First-principles data

Task: estimate the hybrid DFT (HSE06) result for B<sub>2</sub>NbO<sub>6</sub>Rb in Pmn2<sub>1</sub>, orthorhombic.
Answer: computed bandgap 4.83 eV

Q: What does DFT (PBE) give for SrLaTl2 in Fm-3m?
A: The net magnetic moment μ is 0.00 Bohr magnetons per atom.